Relaxed structures from a DFT study of an ordered monolayer of the aminosilane C15H36N2Si (O-H* + R-SiMe2(NMe2) → O-SiMe2R* + HNMe2, R = 11-aminoundecyl) on 4H-SiC(0001), with one OH on each top Si atom

They can include metastable forms, forms that only their symmetry keeps from distorting, and reference structures, such as a clean host or a free molecule. Many lattices were held, and may come from another functional. Learned potentials proposed many of the starting structures, and made any amorphous part.

A slab (29 C, 37 H, 1 N, 4 O and 17 Si atoms), relaxed in rev-vdW-DF2 with the first 12 atoms held:
88
Lattice="-5.3259 3.0749 0 0 -6.1498 0 0 0 48" pbc="T T F"
H 0 -3.075 1
H -2.663 -1.537 1
H 0 0 1
H -2.663 1.538 1
C 0 -3.075 2.098
C -2.663 -1.537 2.098
C 0 0 2.098
C -2.663 1.537 2.098
Si -1.775 -3.075 2.729
Si -4.438 -1.537 2.729
Si -1.775 0 2.729
Si -4.438 1.537 2.729
C -1.776 -3.073 4.622
C -4.438 -1.537 4.627
C -1.775 0.001 4.627
C -4.438 1.536 4.623
Si -2.663 -4.609 5.257
Si -0.002 -3.074 5.259
Si -2.661 -1.538 5.261
Si -5.324 3.072 5.258
C -2.663 -4.605 7.147
C -5.322 3.069 7.147
C -0.005 -3.075 7.15
C -2.66 -1.536 7.156
Si -0.885 -4.626 7.783
Si -3.554 -3.069 7.8
Si -0.884 -1.533 7.801
Si -3.552 0.007 7.773
C -0.883 -4.64 9.67
C -3.552 -3.06 9.715
C -0.876 -1.537 9.718
C -3.55 0.014 9.659
Si -2.659 -4.602 10.276
Si -2.656 -1.511 10.291
Si -5.32 -0.027 10.258
Si -5.318 3.069 10.392
O -2.624 -4.54 11.944
O -5.233 -0.176 11.912
O -5.311 -3.058 12.044
O -2.626 -1.365 11.956
H -0.76 -3.565 12.29
H -3.542 -1.265 12.306
H -2.467 0.723 12.337
Si -5.316 2.942 13.72
H -4.43 0.643 13.924
H -2.922 -2.555 14.017
H -0.88 -2.435 14.079
H -1.622 -4.403 14.246
H -2.435 0.159 14.329
C -5.288 1.183 14.335
H -4.017 -1.258 14.528
C -1.489 0.689 14.508
C -3.859 -2.351 14.559
H -5.197 1.201 15.432
H -1.315 0.646 15.598
H -3.392 -3.856 16.04
C -3.695 -2.795 16.028
H -1.829 -1.727 16.1
H -4.659 -2.75 16.572
C -2.637 -1.991 16.798
H -3.062 -1.029 17.147
H -1.795 -3.795 17.619
H -0.035 -1.985 17.654
C -2.023 -2.766 17.967
C -0.729 -2.149 18.501
H -2.758 -2.882 18.787
H -0.931 -1.146 18.926
H -5.219 -0.965 19.128
H -3.33 0.668 19.1
C -0.03 -3.021 19.545
C -3.996 0.599 19.983
H -0.685 -3.14 20.429
H -4.117 1.636 20.352
H -1.309 0.398 20.603
H -3.203 -1.283 20.693
C -3.323 -0.246 21.065
C -1.959 0.295 21.492
H -2.086 -4.832 21.898
H -4.58 -3.048 22.003
H -3.983 -0.298 21.95
H -1.139 -1.611 22.135
C -1.255 -0.583 22.527
C -5.204 -3.127 22.911
H -5.309 -2.093 23.305
H -1.888 -0.661 23.434
N -4.518 2.108 23.837
H -3.567 -3.715 24.024
H -5.003 2.088 24.738

A slab (29 C, 37 H, 1 N, 4 O and 17 Si atoms), relaxed in rev-vdW-DF2 with the first 12 atoms held:
88
Lattice="-5.3259 3.0749 0 0 -6.1498 0 0 0 48" pbc="T T F"
H 0 -3.075 1
H -2.663 -1.537 1
H 0 0 1
H -2.663 1.538 1
C 0 -3.075 2.098
C -2.663 -1.537 2.098
C 0 0 2.098
C -2.663 1.537 2.098
Si -1.775 -3.075 2.729
Si -4.438 -1.537 2.729
Si -1.775 0 2.729
Si -4.438 1.537 2.729
C -1.776 -3.075 4.623
C -4.437 -1.536 4.627
C -1.773 0 4.622
C -4.438 1.538 4.626
Si 0 -6.149 5.262
Si -0.002 -3.074 5.258
Si -2.66 -1.535 5.258
Si -2.661 1.536 5.258
C -0.006 -3.073 7.146
C -2.657 -1.533 7.149
C -2.661 1.533 7.148
C -5.325 -3.072 7.155
Si -0.887 -4.606 7.797
Si -3.542 -3.073 7.775
Si -0.881 -1.538 7.8
Si -3.563 -0.002 7.787
C -0.894 -4.601 9.706
C -3.534 -3.069 9.66
C -0.873 -1.532 9.713
C -3.576 -0.007 9.678
Si -5.307 -3.051 10.275
Si -2.655 -1.527 10.279
Si -2.684 1.531 10.273
Si -0.012 -3.075 10.391
O -5.203 -2.927 11.933
O -2.613 -1.467 11.946
O -2.828 1.539 11.934
O -0.019 -3.087 12.043
H -3.468 -1.749 12.34
H -2.636 0.654 12.32
H -4.69 2.474 12.311
Si -0.118 -3.082 13.721
H -0.976 -0.767 13.845
H -2.51 -3.706 13.999
H -4.559 2.307 14.231
H -3.873 -1.909 14.279
H -2.985 -0.361 14.301
C -0.176 -1.319 14.351
H -1.435 -5.033 14.454
C -1.582 -3.943 14.537
C -3.951 -0.837 14.511
H -0.392 -1.335 15.43
H -4.108 -0.77 15.603
C -1.735 -3.544 16.02
H -2.03 -2.481 16.065
H -3.603 1.532 16.07
H -0.77 -3.612 16.56
C -2.801 -4.354 16.774
H -2.378 0.834 17.127
H -3.669 -2.558 17.581
H -0.069 -1.333 17.627
C -3.427 -3.58 17.938
C -4.712 1.938 18.476
H -2.694 -3.448 18.758
H -4.493 0.949 18.924
H -2.118 -0.928 19.049
H -0.27 -5.401 19.052
C -0.113 -0.257 19.494
C -1.461 -0.823 19.935
H -1.318 -1.848 20.329
H -4.793 -3.175 20.379
H -4.158 -0.672 20.535
H -2.303 1.055 20.595
C -2.162 0.029 20.992
C -3.514 -0.534 21.425
H -0.901 -3.397 21.932
H -3.364 -1.543 21.855
H -1.508 0.116 21.88
H -4.383 1.366 22.017
C -4.242 0.352 22.436
C -0.278 -3.278 22.836
H -0.146 -4.298 23.259
H -3.611 0.47 23.34
N -0.983 -2.353 23.739
H -1.916 -2.71 23.959
H -0.48 -2.276 24.627

A slab (29 C, 37 H, 1 N, 4 O and 17 Si atoms), relaxed in rev-vdW-DF2 with the first 12 atoms held:
88
Lattice="-5.3259 3.0749 0 0 -6.1498 0 0 0 48" pbc="T T F"
H 0 -3.075 1
H -2.663 -1.537 1
H 0 0 1
H -2.663 1.538 1
C 0 -3.075 2.098
C -2.663 -1.537 2.098
C 0 0 2.098
C -2.663 1.537 2.098
Si -1.775 -3.075 2.729
Si -4.438 -1.537 2.729
Si -1.775 0 2.729
Si -4.438 1.537 2.729
C -1.776 -3.074 4.624
C -4.439 -1.537 4.627
C -1.775 -0.001 4.623
C -4.437 1.539 4.625
Si -0.001 -3.072 5.257
Si -2.662 -1.537 5.262
Si -0.002 -0.001 5.261
Si -2.66 1.536 5.258
C -0.002 -3.069 7.144
C -2.656 1.534 7.147
C -2.664 -1.537 7.155
C -0.003 -0.001 7.155
Si -0.879 -4.602 7.79
Si -3.549 -3.083 7.779
Si -0.888 -1.541 7.801
Si -3.559 0.003 7.789
C -0.864 -4.597 9.692
C -3.542 -3.097 9.67
C -0.891 -1.54 9.716
C -3.564 0.002 9.683
Si -5.31 -3.074 10.276
Si -2.679 -1.544 10.281
Si -2.637 1.519 10.275
Si -5.321 0.01 10.389
O -2.463 -4.709 11.935
O -5.196 -3.023 11.945
O -2.745 -1.566 11.928
O -5.256 0.028 12.049
H -0.696 -5.728 12.333
H -3.535 -2.059 12.252
H -3.223 1.032 12.397
Si -0.084 -2.979 13.724
H -1.744 -1.111 13.98
H -2.503 -2.712 14.096
H -3.883 2.052 14.144
H -0.788 -5.362 14.164
H -2.975 0.514 14.323
C -1.615 -2.128 14.361
H -4.4 -2.041 14.513
C -3.946 1.007 14.476
C -0.07 -4.653 14.605
H -1.55 -2.097 15.46
H -4.12 1.027 15.566
C -0.443 -4.521 16.099
H -1.495 -4.191 16.168
H -0.503 -0.521 16.171
H -5.169 -0.66 16.596
C -0.307 -5.844 16.871
H -4.591 -2.907 17.221
H -1.604 -1.937 17.75
H -2.291 0.496 17.683
C -1.289 0.18 18.039
C -1.407 -1.243 18.59
H -1.022 -5.267 18.851
H -0.441 -1.563 19.029
H -2.992 -3.467 19.208
H -3.469 -1.015 19.195
C -2.521 -1.398 19.626
C -2.73 -2.842 20.084
H -1.774 -3.246 20.47
H -2.306 -0.758 20.503
H -4.245 1.085 20.716
H -4.765 -2.583 20.771
C -3.809 -2.99 21.157
C -4.021 1.712 21.6
H -3.534 -2.38 22.038
H -3.073 1.321 22.02
H -0.259 -3.581 22.132
H -0.765 -1.132 22.218
C -5.142 1.546 22.627
C -0.032 -2.983 23.032
H -4.409 -0.315 23.444
H -4.909 2.151 23.526
N -1.175 -3.116 23.949
H -1.349 -4.101 24.164
H -0.972 -2.652 24.839

A slab (16 C, 8 H, 4 O and 16 Si atoms), relaxed in rev-vdW-DF2 with the first 12 atoms held:
44
Lattice="-5.3259 3.0749 0 0 -6.1498 0 0 0 48" pbc="T T F"
H 0 -3.075 1
H -2.663 -1.537 1
H 0 0 1
H -2.663 1.538 1
C 0 -3.075 2.098
C -2.663 -1.537 2.098
C 0 0 2.098
C -2.663 1.537 2.098
Si -1.775 -3.075 2.729
Si -4.438 -1.537 2.729
Si -1.775 0 2.729
Si -4.438 1.537 2.729
C -1.776 -3.074 4.625
C -4.439 -1.537 4.625
C -1.775 0 4.625
C -4.438 1.537 4.625
Si -0.001 -3.074 5.259
Si -2.664 -1.537 5.259
Si -2.662 1.537 5.259
Si -5.325 3.074 5.259
C -0.003 -3.074 7.15
C -2.666 -1.536 7.15
C -2.66 1.535 7.15
C -5.323 3.073 7.15
Si -0.884 -4.615 7.79
Si -3.547 -3.078 7.79
Si -0.892 -1.536 7.79
Si -3.555 0.002 7.79
C -0.883 -4.62 9.69
C -3.546 -3.082 9.69
C -0.896 -1.537 9.691
C -3.559 0.001 9.69
Si -0.007 -3.076 10.306
Si -2.67 -1.539 10.307
Si -2.66 1.531 10.306
Si -5.323 3.068 10.306
O -2.648 -4.581 11.976
O -5.311 -3.042 11.976
O -2.645 -1.508 11.976
O -5.307 0.028 11.976
H -0.808 -3.396 12.378
H -3.474 -1.853 12.378
H -2.533 0.68 12.379
H -5.193 2.22 12.381

A slab (33 C, 39 H, 1 N, 5 O and 21 Si atoms), relaxed in rev-vdW-DF2 with the first 15 atoms held:
99
Lattice="-5.3259 -6.1498 0 2.663 -4.6124 0 0 0 48" pbc="T T F"
H -2.663 -7.687 1
H 0 -6.149 1
H -2.663 -4.612 1
H 0 -3.075 1
H 0 0 1
C -2.663 -7.687 2.098
C 0 -6.15 2.098
C -2.663 -4.612 2.098
C 0 -3.075 2.098
C 0 0 2.098
Si -1.775 -9.225 2.729
Si -1.775 -6.15 2.729
Si 0.888 -4.612 2.729
Si -1.775 -3.075 2.729
Si 0.888 -1.538 2.729
C -1.776 -9.224 4.624
C -1.775 -6.152 4.625
C 0.888 -4.611 4.625
C -1.774 -3.076 4.625
C 0.887 -1.536 4.624
Si -2.666 -7.688 5.262
Si 0.002 -6.15 5.256
Si -2.664 -4.614 5.256
Si 2.663 -4.612 5.259
Si 0.001 -3.073 5.261
C 0.004 -6.15 7.145
C -2.664 -4.616 7.145
C 0 0.001 7.149
C -2.668 -7.689 7.156
C 0.002 -3.071 7.155
Si -0.888 -7.688 7.777
Si -3.557 -6.149 7.797
Si -0.887 -4.612 7.778
Si 1.778 -3.084 7.802
Si -0.885 -1.529 7.796
C -0.883 -7.687 9.668
C -3.554 -6.147 9.703
C -0.88 -4.61 9.67
C 1.783 -3.088 9.712
C -0.881 -1.523 9.701
Si -2.65 -7.688 10.282
Si 0.003 -6.147 10.282
Si -2.645 -4.605 10.283
Si 0.004 -3.068 10.288
Si -5.314 -6.151 10.393
O -2.543 -7.727 11.944
O 0.056 -6.179 11.943
O -2.468 -4.575 11.942
O -5.237 -6.148 12.046
O 0.056 -2.986 11.952
H -0.829 -2.791 12.335
H -3.386 -7.997 12.367
H -0.77 -5.876 12.379
H -3.263 -4.277 12.429
Si -5.235 -6.155 13.721
H 0.296 -4.316 13.761
H -1.668 -8.341 13.944
H 0.829 -2.4 14.163
H 0.778 -5.915 14.281
C -1.593 -9.318 14.435
C 1.01 -4.84 14.412
C -4.289 -7.542 14.535
H -3.209 -7.36 14.533
H -3.194 -5.001 14.467
H -1.141 -3.642 15.294
H -1.912 -9.184 15.482
H 0.713 -1.358 15.594
C 0.755 -4.455 15.884
H -1.248 -5.261 15.981
C -0.75 -4.279 16.112
H 1.27 -3.514 16.15
H -0.347 -7.55 16.523
H 1.159 -5.227 16.567
H -3.182 -4.488 17.342
C -1.198 -3.655 17.435
C -2.718 -3.488 17.439
H -2.446 -6.787 17.57
H -0.707 -2.67 17.564
H -0.879 -4.275 18.293
H -2.606 -8.323 18.426
C -2.19 -7.3 18.519
C -0.667 -7.39 18.642
H -4.66 -6.048 18.579
H -0.24 -6.373 18.73
C -4.398 -6.54 19.537
H 1.142 -3.787 19.538
H 0.538 -1.424 19.46
H -0.4 -7.919 19.577
C -2.876 -6.583 19.679
H -2.487 -5.55 19.756
H 0.987 -5.269 20.506
C 1.379 -4.236 20.529
H -2.606 -7.078 20.632
C -2.431 -10.432 20.69
H -2.041 -9.399 20.767
H -0.266 -3.574 21.598
H -4.854 -6.306 21.653
N 0.754 -3.546 21.66
H 1.026 -2.56 21.681

A slab (33 C, 39 H, 1 N, 5 O and 21 Si atoms), relaxed in rev-vdW-DF2 with the first 15 atoms held:
99
Lattice="-5.3259 -6.1498 0 2.663 -4.6124 0 0 0 48" pbc="T T F"
H -2.663 -7.687 1
H 0 -6.149 1
H -2.663 -4.612 1
H 0 -3.075 1
H 0 0 1
C -2.663 -7.687 2.098
C 0 -6.15 2.098
C -2.663 -4.612 2.098
C 0 -3.075 2.098
C 0 0 2.098
Si -1.775 -9.225 2.729
Si -1.775 -6.15 2.729
Si 0.888 -4.612 2.729
Si -1.775 -3.075 2.729
Si 0.888 -1.538 2.729
C -1.777 -9.225 4.626
C -1.774 -6.152 4.625
C 0.889 -4.611 4.626
C -1.774 -3.077 4.625
C 0.887 -1.536 4.624
Si -2.666 -7.687 5.261
Si 0.004 -6.151 5.255
Si -2.665 -4.617 5.256
Si 0.001 -3.072 5.262
Si 0 0 5.263
C 0.006 -6.151 7.143
C -2.666 -4.619 7.144
C -2.669 -7.689 7.155
C 0.002 -3.07 7.156
C 0.001 -0.002 7.157
Si -0.887 -7.688 7.771
Si -3.556 -6.151 7.806
Si -0.888 -4.615 7.77
Si 1.779 -3.083 7.801
Si -0.886 -1.532 7.807
C -0.883 -7.687 9.657
C -3.551 -6.151 9.726
C -0.884 -4.616 9.652
C 1.784 -3.088 9.707
C -0.883 -1.531 9.723
Si -2.643 -7.701 10.282
Si -0.006 -6.147 10.291
Si -2.643 -4.598 10.27
Si 0.006 -3.087 10.287
Si -5.321 -6.152 10.406
O -2.479 -7.79 11.947
O -0.033 -6.155 11.948
O -2.467 -4.503 11.939
O 0.075 -3.136 11.946
O -5.262 -6.14 12.053
H -0.911 -5.965 12.34
H -0.77 -3.476 12.321
H -3.271 -8.15 12.4
H -3.252 -4.101 12.373
Si -2.648 -10.703 13.729
H -2.775 -6.457 13.807
H -1.017 -2.202 13.799
H 0.965 -2.727 14.131
H 0.556 -5.564 14.324
C -3.554 -5.977 14.408
C -1.068 -1.315 14.442
C -3.383 -9.18 14.519
H -2.696 -8.327 14.523
H -3.293 -4.909 14.498
H -1.079 -3.785 15.316
H -3.527 -6.392 15.428
H 1.802 -3.324 15.578
C -0.843 -1.736 15.909
H -2.538 -3.074 16.003
C -1.439 -3.129 16.135
H 0.232 -1.76 16.162
H -1.385 -5.764 16.545
H 1.36 -5.617 16.6
H -2.825 -5.145 17.349
C -1.727 -5.236 17.457
C -1.121 -3.832 17.455
H -1.777 -7.964 17.608
H -0.022 -3.893 17.588
H -1.505 -3.25 18.314
H -3.195 -7.329 18.447
H -2.243 -10.241 18.621
C -2.102 -7.478 18.55
C -1.421 -6.112 18.667
H -0.327 -6.247 18.763
H 1.685 -3.441 19.486
C -2.55 -9.766 19.574
H -1.753 -5.611 19.598
H -0.034 -1.734 19.573
C -1.834 -8.423 19.719
H -3.407 -3.986 19.81
H 1.246 -5.75 20.516
C -0.325 -1.305 20.559
H -2.141 -7.939 20.666
C -4.946 -6.115 20.732
H -3.856 -6.286 20.823
H -0.572 -3.068 21.617
H -2.601 -10.278 21.69
H 0.939 -2.432 21.737
N -0.054 -2.19 21.695

A slab (33 C, 39 H, 1 N, 5 O and 21 Si atoms), relaxed in rev-vdW-DF2 with the first 15 atoms held:
99
Lattice="-5.3259 -6.1498 0 2.663 -4.6124 0 0 0 48" pbc="T T F"
H -2.663 -7.687 1
H 0 -6.149 1
H -2.663 -4.612 1
H 0 -3.075 1
H 0 0 1
C -2.663 -7.687 2.098
C 0 -6.15 2.098
C -2.663 -4.612 2.098
C 0 -3.075 2.098
C 0 0 2.098
Si -1.775 -9.225 2.729
Si -1.775 -6.15 2.729
Si 0.888 -4.612 2.729
Si -1.775 -3.075 2.729
Si 0.888 -1.538 2.729
C -1.774 -9.227 4.624
C -1.774 -6.148 4.625
C 0.886 -4.612 4.625
C -1.776 -3.074 4.624
C 0.889 -1.54 4.625
Si -2.658 -7.688 5.255
Si 0.001 -6.15 5.262
Si -2.661 -4.61 5.261
Si -0.003 -3.075 5.261
Si -0.001 -0.004 5.256
C -2.656 -7.688 7.141
C -0.003 -0.005 7.145
C 0.002 -6.151 7.155
C -2.66 -4.608 7.154
C -0.005 -3.076 7.154
Si -3.549 -9.223 7.772
Si -0.885 -7.681 7.804
Si -3.549 -6.152 7.769
Si -0.883 -4.621 7.8
Si -0.892 -1.539 7.806
C -3.544 -9.221 9.657
C -0.882 -7.679 9.718
C -3.544 -6.152 9.652
C -0.876 -4.626 9.704
C -0.886 -1.538 9.725
Si -2.666 -7.681 10.294
Si -5.304 -6.133 10.267
Si -2.654 -4.62 10.281
Si 0.021 -3.088 10.283
Si 0.007 -6.154 10.405
O -5.13 -6.028 11.934
O -2.58 -4.646 11.939
O 0.174 -3.19 11.948
O -2.686 -7.685 11.953
O 0.068 -6.148 12.052
H -3.448 -4.902 12.326
H -3.542 -7.42 12.351
H 2.066 -4.094 12.36
H -0.622 -3.567 12.382
Si -0.018 -6.137 13.726
H -0.192 -1.876 13.801
H -1.071 -8.488 13.974
H -1.824 -4.411 14.16
H 1.989 -4.881 14.287
H -0.181 -3.757 14.449
C -0.925 -1.34 14.422
C -1.057 -7.516 14.472
H -2.097 -7.153 14.513
C -0.817 -4.647 14.511
H 1.281 -2.327 15.371
H -0.721 -7.662 15.513
H -0.893 -4.907 15.585
C -0.696 -1.681 15.909
H -4.081 -6.891 16.133
H -1.164 -2.645 16.172
C 0.808 -1.759 16.197
H -2.235 -9.221 16.626
H 1.491 -5.533 16.558
C -2.561 -8.7 17.547
H -2.117 -7.687 17.485
C 1.241 -2.42 17.507
H 0.777 -3.424 17.582
H -2.823 -5.377 17.698
H 0.881 -1.844 18.38
H -2.699 -3.852 18.58
C -1.964 -9.43 18.747
H -0.618 -6.112 18.72
C -3.101 -4.883 18.65
H -5.042 -5.842 18.803
H -0.52 -4.589 19.61
H -2.254 -8.926 19.69
C -0.895 -5.629 19.678
H -1.093 -2.201 19.684
C -2.419 -5.608 19.807
H -2.796 -6.647 19.866
H 1.7 -5.33 20.653
C -1.34 -1.756 20.675
C -0.194 -6.345 20.831
H -2.703 -5.129 20.765
H -0.569 -7.385 20.9
H 0.312 -2.398 21.745
H -0.445 -5.866 21.795
H -0.969 -3.426 21.828
N -0.708 -2.437 21.808

A slab (37 C, 41 H, 1 N, 6 O and 25 Si atoms), relaxed in rev-vdW-DF2 with the first 18 atoms held:
110
Lattice="-5.3259 6.1498 0 -5.3259 -3.0749 0 0 0 48" pbc="T T F"
H -2.663 -1.537 1
H -5.326 0 1
H 0 0 1
H -7.989 1.538 1
H -2.663 1.538 1
H -5.326 3.075 1
C -2.663 -1.538 2.098
C -5.326 0 2.098
C 0 0 2.098
C -7.989 1.537 2.098
C -2.663 1.537 2.098
C -5.326 3.075 2.098
Si -4.438 -1.538 2.729
Si -7.101 0 2.729
Si -1.775 0 2.729
Si -4.438 1.537 2.729
Si -7.101 3.075 2.729
Si -4.438 4.612 2.729
C -4.437 -1.538 4.624
C -7.103 0 4.624
C -1.774 -0.003 4.627
C -4.438 1.537 4.626
C -7.101 3.073 4.622
C -4.44 4.616 4.622
Si -5.325 -3.072 5.263
Si -5.327 -0.002 5.258
Si -7.992 1.539 5.257
Si -2.66 1.536 5.259
Si -5.326 3.078 5.253
Si -7.988 4.608 5.262
C -5.329 -0.003 7.149
C -7.994 1.537 7.148
C -2.658 1.532 7.149
C -5.326 3.083 7.138
C -5.324 -3.068 7.158
C -7.987 4.603 7.155
Si -6.214 -1.539 7.811
Si -3.55 -0.006 7.779
Si -6.213 1.546 7.766
Si -8.882 3.07 7.81
Si -3.553 3.066 7.777
Si -6.209 4.622 7.795
C -6.205 1.557 9.646
C -6.21 -1.532 9.734
C -3.546 -0.015 9.666
C -8.88 3.057 9.733
C -3.551 3.056 9.67
C -6.205 4.635 9.693
Si -5.313 0.028 10.274
Si -7.964 1.503 10.267
Si -2.668 1.518 10.311
Si -5.32 3.094 10.278
Si -7.984 4.602 10.293
Si -5.326 -3.065 10.408
O -5.205 0.196 11.927
O -7.76 1.329 11.915
O -2.718 1.417 11.982
O -5.224 3.155 11.952
O -7.966 4.542 11.959
O -0.047 0.014 12.054
H -6.043 0.565 12.299
H -3.646 1.216 12.274
H -2.483 -0.729 12.369
H -8.527 0.921 12.371
H -6.055 3.492 12.357
H -8.31 2.65 13.625
Si -5.321 -2.917 13.73
H -4.561 -0.532 14.138
H -6.341 -0.688 14.156
H -3.921 4.343 14.211
C -9.099 2.362 14.336
H -6.922 4.402 14.283
C -5.395 -1.182 14.426
H -2.418 -0.164 14.401
C -1.461 -0.69 14.549
H -6.606 2.185 14.965
H -5.381 -1.297 15.525
H -1.25 -0.652 15.635
C -8.56 2.621 15.752
H -7.297 0.869 15.903
C -7.176 1.969 15.891
H -8.475 3.708 15.932
H -4.473 2.076 15.995
H -9.25 2.23 16.525
H -2.162 1.801 16.934
H -4.991 0.696 16.963
C -4.911 1.8 16.977
C -6.314 2.401 17.076
H -6.239 3.506 17.099
H -5.142 -1.583 17.809
H -2.716 0.443 17.914
C -2.579 1.543 17.927
H -6.782 2.107 18.033
C -3.944 2.216 18.083
H -3.818 3.316 18.075
H -8.125 4.328 18.575
C -5.535 -1.844 18.811
H -0.342 0.131 18.807
C -6.89 -1.162 19.006
H -6.747 -0.064 19.017
H -4.376 1.968 19.072
H -8.554 2.951 19.591
C -8.453 4.052 19.594
C -4.494 -1.463 19.864
H -4.382 -0.361 19.89
H -1.972 1.654 20.004
N -7.37 4.402 20.52
H -1.924 -0.732 20.557
H -4.847 -1.764 20.87
H -7.602 4.1 21.47

A slab (37 C, 41 H, 1 N, 6 O and 25 Si atoms), relaxed in rev-vdW-DF2 with the first 18 atoms held:
110
Lattice="-5.3259 6.1498 0 -5.3259 -3.0749 0 0 0 48" pbc="T T F"
H -2.663 -1.537 1
H -5.326 0 1
H 0 0 1
H -7.989 1.538 1
H -2.663 1.538 1
H -5.326 3.075 1
C -2.663 -1.538 2.098
C -5.326 0 2.098
C 0 0 2.098
C -7.989 1.537 2.098
C -2.663 1.537 2.098
C -5.326 3.075 2.098
Si -4.438 -1.538 2.729
Si -7.101 0 2.729
Si -1.775 0 2.729
Si -4.438 1.537 2.729
Si -7.101 3.075 2.729
Si -4.438 4.612 2.729
C -4.437 -1.541 4.626
C -7.101 0.001 4.624
C -1.776 -0.001 4.626
C -4.439 1.536 4.627
C -7.101 3.078 4.622
C -4.439 4.612 4.622
Si -2.662 -1.537 5.266
Si -5.326 -0.004 5.258
Si -7.989 1.542 5.253
Si -2.661 1.538 5.26
Si -5.328 3.076 5.257
Si -5.327 6.147 5.261
C -5.326 -0.01 7.147
C -7.989 1.548 7.138
C -5.329 3.076 7.147
C -2.663 -1.536 7.163
C -2.659 1.54 7.151
C -5.327 6.142 7.153
Si -6.207 -1.552 7.799
Si -3.552 0.006 7.79
Si -6.214 1.529 7.772
Si -8.885 3.078 7.802
Si -3.548 3.088 7.769
Si -6.213 4.612 7.81
C -6.2 -1.564 9.707
C -3.547 0.021 9.692
C -6.207 1.519 9.659
C -8.89 3.087 9.706
C -3.541 3.107 9.653
C -6.209 4.602 9.73
Si -2.664 -1.522 10.313
Si -5.318 -0.014 10.296
Si -7.969 1.563 10.285
Si -2.654 1.575 10.268
Si -5.305 3.046 10.27
Si -5.324 6.129 10.408
O -2.582 1.765 11.914
O -5.15 2.886 11.92
O -2.659 -1.484 11.974
O -5.253 -0.084 11.972
O -7.82 1.655 11.958
O -10.578 3.01 12.066
H -3.482 -1.079 12.332
H -6.112 -0.403 12.34
H -3.415 2.158 12.275
H -8.427 2.318 12.348
H -5.923 2.435 12.329
H -2.461 0.444 13.656
Si -5.441 5.981 13.748
H -6.273 3.627 14.117
H -4.488 3.701 14.175
H -6.855 -1.276 14.252
H -3.928 -1.327 14.37
C -1.661 0.704 14.362
H -8.324 3.301 14.354
C -5.414 4.236 14.428
C -9.306 3.744 14.579
H -4.139 0.856 15.014
H -5.457 4.34 15.527
H -9.469 3.63 15.667
C -2.179 0.416 15.782
H -2.266 -0.673 15.945
C -3.563 1.066 15.938
H -3.443 2.167 15.957
H -6.269 0.922 16.05
H -1.483 0.794 16.555
H -8.572 1.175 16.981
C -5.83 1.215 17.026
H -5.759 2.32 16.998
H -4.485 -0.478 17.146
C -4.422 0.628 17.124
H -5.569 4.57 17.803
H -8.036 2.559 17.94
C -8.162 1.459 17.971
C -6.79 0.807 18.14
H -3.952 0.935 18.077
H -6.901 -0.296 18.154
H -2.596 -1.309 18.497
H -10.389 2.872 18.798
C -5.205 4.849 18.812
H -6.365 1.089 19.124
H -3.982 3.085 19.102
C -3.852 4.184 19.056
C -2.286 -1.007 19.513
H -2.142 0.096 19.478
C -6.277 4.486 19.838
H -6.417 3.39 19.874
H -8.789 1.427 20.041
H -4.233 -0.99 20.196
N -3.343 -1.431 20.442
H -5.943 4.796 20.847
H -3.12 -1.127 21.394

A slab (37 C, 41 H, 1 N, 6 O and 25 Si atoms), relaxed in rev-vdW-DF2 with the first 18 atoms held:
110
Lattice="-5.3259 6.1498 0 -5.3259 -3.0749 0 0 0 48" pbc="T T F"
H -2.663 -1.537 1
H -5.326 0 1
H 0 0 1
H -7.989 1.538 1
H -2.663 1.538 1
H -5.326 3.075 1
C -2.663 -1.538 2.098
C -5.326 0 2.098
C 0 0 2.098
C -7.989 1.537 2.098
C -2.663 1.537 2.098
C -5.326 3.075 2.098
Si -4.438 -1.538 2.729
Si -7.101 0 2.729
Si -1.775 0 2.729
Si -4.438 1.537 2.729
Si -7.101 3.075 2.729
Si -4.438 4.612 2.729
C -4.44 -1.535 4.623
C -7.1 -0.002 4.627
C -1.776 -0.001 4.623
C -4.437 1.538 4.625
C -7.103 3.074 4.625
C -4.438 4.611 4.627
Si -5.326 -3.073 5.255
Si -2.666 -1.537 5.257
Si -5.326 0.003 5.262
Si -7.986 1.536 5.261
Si -2.662 1.534 5.261
Si -5.328 3.072 5.26
C -5.326 -3.07 7.141
C -2.669 -1.539 7.147
C -5.324 0.006 7.155
C -7.985 1.532 7.154
C -2.661 1.531 7.154
C -5.33 3.071 7.152
Si -6.208 -1.528 7.793
Si -3.555 -0.004 7.803
Si -6.214 1.533 7.813
Si -8.879 3.069 7.781
Si -3.553 3.069 7.784
Si -6.216 4.618 7.771
C -6.203 -1.517 9.688
C -3.551 -0.012 9.716
C -6.21 1.536 9.738
C -8.877 3.063 9.679
C -3.551 3.062 9.674
C -6.211 4.626 9.655
Si -5.323 -3.061 10.279
Si -7.996 1.522 10.308
Si -2.656 1.527 10.288
Si -5.32 3.098 10.287
Si -7.971 4.592 10.279
Si -5.314 0.001 10.398
O -5.241 3.252 11.942
O -7.797 4.494 11.939
O -5.242 -3.015 11.952
O -5.296 -0.032 12.044
O -8.034 1.441 11.977
O -2.622 1.462 11.952
H -8.962 1.295 12.291
H -6.083 3.614 12.31
H -0.769 0.341 12.353
H -2.469 2.342 12.359
H -8.603 4.186 12.408
Si -5.266 0.072 13.718
H -4.12 2.323 13.932
H -4.072 -2.15 14.074
H -2.084 -0.553 14.116
H -7.704 0.403 14.164
H -1.977 1.732 14.285
H -5.848 2.38 14.343
C -4.932 1.773 14.407
C -6.938 -0.326 14.465
C -4.114 -1.17 14.587
C -2.715 -0.707 15.009
H -5.328 4.916 15.316
H -4.687 -1.391 15.512
H -2.792 0.276 15.51
H -4.689 1.641 15.476
H -7.338 3.461 15.536
H -6.81 -0.222 15.556
C -7.337 4.48 15.967
C -5.899 4.903 16.266
H -8.585 1.355 16.37
H -0.563 -0.201 16.635
H -5.307 2.947 16.944
H -7.919 4.408 16.907
C -5.177 3.996 17.263
H -6.31 0.852 17.388
C -9.009 1.225 17.384
H -2.95 2.276 17.515
H -8.866 2.194 17.897
C -2.894 3.21 18.109
H -5.917 -1.482 18.188
H -3.994 0.118 18.235
C -6.756 0.505 18.341
H -5.658 4.065 18.258
C -5.909 -0.636 18.905
H -6.702 1.374 19.025
H -3.372 2.978 19.081
H -8.947 3.948 19.13
H -1.811 -0.492 19.248
C -4.467 -0.215 19.182
C -3.616 -1.316 19.805
H -6.373 -1.02 19.833
H -4.453 0.661 19.857
N -2.27 -0.812 20.106
H -7.007 4.601 20.499
H -4.077 -1.641 20.755
